Simulation summary

- monolayer SnSe₂ stacked on monolayer GeS: r²SCAN+rVV10 binding energy 16.1 meV/Å², spacing 3.29 Å, interface dipole 0.126 eV